Computed values

[r²SCAN+rVV10] InN: speed of sound for longitudinal waves = 5.61 km s⁻¹, shear wave velocity = 2.83 km s⁻¹, θD = 379 K; vs lab value: Debye temperature = 660 K (298 K)